r2SCAN+rVV10 predicts that the etch step (*N)3Si(OH) + H2O(g) + H2O(g) → (*N)2Si(OH)2 + *NH + H2O(g) (H2O breaking the Si-N back bond, with a second H2O as the proton's relay) on amorphous Si3N4 with NH2 and NH surface densities of 4.3 and 4.3 nm⁻² (reacting Si: initial d(Si-O) = 1.65 Å, d(Si-N) = 1.74, 1.75, 1.77 Å, 1.75 Å bond broken, 1.16 nm² supercell) (remark: one patch of a glass that a learned potential made; one site of one small amorphous model; the surface is metastable, as it has a lower form) has a transition-state Hirshfeld charge of the reacting silicon atom of 0.49 e.